Computed values

| formula | symmetry | functional | remark | ΔE_mix vs. Cmmm AlNbO4 and Cmmm AlTaO4 [meV per atom] |
|---|---|---|---|---|
| Al4Nb3O16Ta | No. 71 | PBE | doubtful: it includes the strain energy of another functional's geometry | -0.097 |
| Al4NbO16Ta3 | No. 71 | PBE | doubtful: it includes the strain energy of another functional's geometry | -0.113 |